Calculated properties

Q: What does r²SCAN give for cubic Au7Sn in Fm-3m, No. 225 (cell parameters taken from Pt7Sn)?
A: The density of states N(E) averaged over approximately EF ± 0.2 eV is 0.278 states/eV per atom.

Q: What does HSE give for rhombohedral ScTaO2 in R3m, No. 160?
A: The density of states N(E) averaged over approximately EF ± 0.2 eV is 0.233 states/eV per atom and the Fermi-surface average of vF is 3.720 10⁵ m/s.

Q: What does WC give for cubic AgCu in Pm-3m, No. 221?
A: The formation enthalpy is 0.12 eV atom⁻¹.

Task: estimate the GGA-PBEsol result for hexagonal Sc3PdGa5 in P-62m, No. 189.
Answer: incompressibility 107 GPa

Q: What does r2SCAN+SOC give for hexagonal Nb6CN5 in P-6m2, No. 187?
A: The cell volume per atom is 11.0 A^3/atom.

Task: estimate the r²SCAN result for pyrite-type SnN2.
Answer: Voigt–Reuss–Hill shear modulus 158.6 GPa, Young's modulus (Voigt–Reuss–Hill average) 380.8 GPa, elastic stiffness coefficient c11 413.8 GPa, elastic stiffness coefficient c12 111.3 GPa and elastic stiffness coefficient c44 163.6 GPa

Q: What does DFT-LDA give for cubic YScPd2 in Fm-3m, No. 225?
A: The formation enthalpy is -0.88 eV atom⁻¹.

Task: estimate the r2SCAN+D3(BJ) result for monoclinic Nb2CdCl6 in C2/m, No. 12.
Answer: formation enthalpy -1.37 eV atom⁻¹

Task: estimate the GGA-PBEsol result for In4AsPSb2 in I-4.
Answer: incompressibility 51 GPa

Q: What does PET-OMAD-S (machine-learned potential) give for K2AuH5 in I4mm?
A: The elastic stiffness coefficient c11 is 22.45 GPa, the elastic stiffness coefficient c12 is 8.45 GPa, the elastic stiffness coefficient c13 is 9.12 GPa, the elastic stiffness coefficient c33 is 23.39 GPa and the elastic stiffness coefficient c44 is -15.33 GPa.

Task: estimate the r²SCAN result for tetragonal Cs2SnCl3Br in I4mm, No. 107 (remark: doubtful: two programs disagree under PBEsol).
Answer: average electronic part of the relative permittivity 3.569 and directionally averaged long-wavelength refractive index 1.889

Task: estimate the GGA-PBEsol result for monoclinic In5Al2GaN8 in Cm, No. 8.
Answer: highest phonon frequency at q = 0 for the cell used in the calculation 697.4 cm-1 and excess enthalpy over a mechanical mixture of Cm In5Al3N8 and Cm In5Ga3N8 0.587 meV atom⁻¹

Task: estimate the r²SCAN result for tetragonal CaIr2SiGe in I4mm, No. 107 (+2% equibiaxial strain in (100)) (remark: without LO-TO splitting).
Answer: maximum zone-center phonon frequency (no LO-TO splitting) 384 cm-1

Task: estimate the PET-MAD-S 1.6 (machine-learned potential) result for CdZn3S3Se in R3m (+3% shear strain between [0001] and [11-20]) (remark: without LO-TO splitting).
Answer: maximum zone-center phonon frequency (no LO-TO splitting) 332 cm-1

Task: estimate the r²SCAN result for tetragonal Ag2Zr2Zn in I4/mmm, No. 139.
Answer: mass per unit volume 8.239 g/cm3, mean NN distance 2.878 angstrom, a-axis length 3.050 angstrom, cell parameter along the c axis 20.08 angstrom and mean bond length between the Ag site and its 12 nearest neighbours 2.995 angstrom

Task: estimate the GGA-PBEsol result for tetragonal ordered Cs0.25K0.75H in I4/mmm, No. 139 (+2.4% equibiaxial strain in (001)).
Answer: lowest optical phonon frequency at Γ (imaginary shown as negative) 57.91 cm-1, average electronic part of the relative permittivity 2.945, directionally averaged long-wavelength refractive index 1.716 and optical birefringence (extraordinary minus ordinary) -0.008

Task: estimate the GGA-PBEsol result for Mg2C3 in C2/m.
Answer: cell volume per atom 10.8 A^3/atom

Task: estimate the HSE result for rhombohedral thorium(IV) nitride in R-3m, No. 166.
Answer: calculated smallest valence-to-conduction band gap at the same k-point 2.841 eV

Q: What does GGA-PBEsol give for hexagonal BaPdP in P-6m2, No. 187?
A: The formation enthalpy is -0.98 eV atom⁻¹.

Task: estimate the r²SCAN result for tetragonal ordered MgSe0.5Te0.5 in I-42d, No. 122 (P = 3 GPa).
Answer: calculated smallest valence-to-conduction band gap at the same k-point 3.266 eV

Q: What does r2SCAN+D4 give for trigonal GaAlAsSb in P3m1, No. 156?
A: The reciprocal of the direction-averaged inverse hole effective mass is 0.171 m_0.

Task: estimate the GGA-PBEsol result for tetragonal MgLi2SiTe4 in I-42m, No. 121 (uniaxially strained by +1% along [100]).
Answer: calculated electronic band gap 1.48 eV

Task: estimate the GGA-PBEsol result for trigonal Y2CF2 in P-3m1, No. 164.
Answer: formation enthalpy -2.47 eV atom⁻¹

Task: estimate the HSE06+D3(BJ) result for trigonal Zr2SSeTe2 in P3m1, No. 156 (uniaxially strained by +0.8% along [11-20]).
Answer: cell volume per atom 25.4 A^3/atom

Task: estimate the GGA-PBEsol result for tetragonal LaGa2Al2 in I4/mmm, No. 139.
Answer: ρλ figure of merit for c-axis transport 10.17 10⁻¹⁶ Ω m²

Q: What does r²SCAN give for Y2PtNi in P4/mmm?
A: The ρλ figure of merit for c-axis transport is 9.353 10⁻¹⁶ Ω m².

Q: What does PET-MAD-S 1.6 (machine-learned potential) give for hexagonal MgYAu2 in P63/mmc, No. 194?
A: The cell volume per atom is 21.3 A^3/atom.

Task: estimate the GGA-PBEsol result for Sr6S5Se in C2/m (+0.75% biaxial strain in the (001) plane).
Answer: strain energy per atom 0.862 meV atom⁻¹ and direction-averaged in-plane stress σip (positive for tension) 0.674 GPa

Task: estimate the r²SCAN result for magnetite (ferroferric oxide) (uniaxially strained by +3% along [001]).
Answer: mass per unit volume 5.060 g/cm3, mean NN distance 1.964 angstrom, shortest Fe–neighbor distance in the first coordination shell 1.929 angstrom, maximum first-shell Fe–neighbour separation r_max 2.093 angstrom and mean ε_trans -1.107 %
Experiment gives unstrained Fe3O4 (magnetite, Fd-3m) a density of 5.2 g/cm³ (synthetic).

Task: estimate the HSEsol result for tetragonal HfNi2Si2 in I4/mmm, No. 139.
Answer: density of states N(E) averaged over approximately EF ± 0.2 eV 0.335 states/eV per atom

Q: What does PET-OMat-S (machine-learned potential) give for cubic HfRu3N4 in Pm-3m, No. 221?
A: The formation enthalpy is 0.05 eV atom⁻¹.

Q: What does DFT-LDA give for hexagonal LiAgSe in P63/mmc, No. 194 (remark: doubtful: it relaxed to a cell whose proportions differ from the given one's by over 8%)?
A: The lowest optical phonon frequency at Γ (imaginary shown as negative) is -74.15 cm-1.